DFT results

| formula | symmetry | case | method | remark | result |
|---|---|---|---|---|---|
| an isolated pair of neutral V and Y atoms | - | lowest electronic state found, classical scattering by the repulsive part of the potential, V striking Y at rest, by laboratory energy | scalar-relativistic r2SCAN | not checked against measurements | nuclear stopping power per unit atomic number density at 157 eV 282 eV Å²; nuclear stopping power per unit atomic number density at 472 eV 530 eV Å²; nuclear stopping power per unit atomic number density at 1573 eV 954 eV Å²; nuclear stopping power per unit atomic number density at 4719 eV 1420 eV Å² |
| AlMe2Cl adsorbed on bare NiO(100) | - | coverage 0.73 per nm², intact | RPBE-D3//r2SCAN+rVV10 | not checked against measurements; no Hubbard U | Ead with ½ E([AlMe2Cl]2) as the gas-phase reference -1.62 eV |
| w-AlN | - | N(i), charge +2, spin 1/2, about C1 symmetry, nucleus: Al with 4 N at 1.82 to 1.93 Å, 1.93 Å from the atom with the most spin | PBEsol on HSE06 geometries | - | e²qQ/h of ²⁷Al 19.3 MHz; net unpaired spin inside the atomic Voronoi polyhedron 0.013 electrons |
| a 4-atom Ni cluster on bare monoclinic HfO2(-111) | - | lowest form found, unreacted with the surface | HSE06+D3(BJ)//r2SCAN+rVV10 | the same calculation in r2SCAN+rVV10 missed its lab check; rests on an intact structure that is metastable against reacting with the surface | energy released per atom when isolated adatoms aggregate into the cluster (positive if exothermic) 0.79 eV |
| Al7BN8 | Cm | Na(i), an ordered alloy, with the pure elements as reservoirs | HSE06 hybrid DFT | a lower state may be missing; not checked against measurements | formation energy with the Fermi level at midgap 2.96 eV; q minimizing the formation energy E_f(q) at EF = Eg/2 above the VBM 1 e; defect formation energy of the +1 charge state for EF at the valence band edge 0.43 eV; defect formation energy of the 0 charge state for EF at the valence band edge 4.63 eV |
| a free-standing (100) film of 6 cation layers cut from polar orthorhombic (Pca21) Hf0.5Zr0.5O2 | - | polar axis c, Hf and Zr in alternate planes, 1×2 cell, bare, doped with 1 La for Hf and 1 interstitial H per 51 Å² cell, dopants in the outermost cation layer at the face with the lower vacuum level before doping | r2SCAN+rVV10 | not checked against measurements; the doped film is only metastable | solution energy relative to hexagonal La2O3, H2O and monoclinic HfO2 -2.046 eV per La; change in vacuum level difference upon doping (initially higher-E_vac face minus initially lower-E_vac face) 1.00 eV |
| gaseous Fe(CO)5 | - | name: pentacarbonyliron | r2SCAN-D4//ωB97X-D3(BJ) | not checked against measurements; the double hybrid and the other functionals disagree | ionisation energy (vertical) 8.72 eV; electron affinity (adiabatic) 1.05 eV; vertical detachment energy (VDE) of the anion 2.32 eV |
| the gas-phase dissociation Si(OH)2(OEt)2 → Si(OH)(OEt)2 + OH | - | - | B2GP-PLYP-D3(BJ)//ωB97X-D3(BJ) | not checked against measurements | ΔE_diss(0 K) 5.83 eV |
| aqueous H2O2/H3O⁺ oxidation of the Ge-Si bond in the SiGe model cluster Ge(SiH3)(OH)2-SiH3 | - | 3 further explicit waters, etchant at 1 mol/L, its parts already together, multistep oxidation | ωB97M-V/C-PCM//B3LYP-D4 | this method missed its lab check; in ωB97M-V/SMD it lies below a neighboring minimum, so is no barrier from that side | Gibbs activation energy ΔG‡ of TS1 measured from the separate reactants (2 H transfers with formation of the Si-O bond, 25 °C) 65.3 kJ mol⁻¹ |
| W | Im-3m | substitutional Mg on the W site at the 1/2⟨111⟩ screw dislocation, Burgers vector 1/2⟨111⟩, line along ⟨111⟩, one defect per 8.2 Å of line | DFT (PBEsol) | the same calculation in r2SCAN missed its lab check | defect–dislocation binding energy, positive for attraction 0.43 eV |
| the reaction Mo(HF)NF4* → MoNF4* + HF* on Mo/N-terminated β-Mo2N(001) | - | - | r2SCAN+rVV10//rev-vdW-DF2 | the same calculation in rev-vdW-DF2 missed its lab check; may include the slab's own magnetism | forward activation barrier from the adsorbed reactant 0.37 eV |
| the gas-phase dissociative electron attachment e⁻ + CH2NMe2 → NMe2⁻ + CH2 | - | parent molecule: dimethylaminomethyl radical | r2SCAN-D4//ωB97X-D3(BJ) | not checked against measurements | thermodynamic energy threshold E_thr at 0 K 3.42 eV |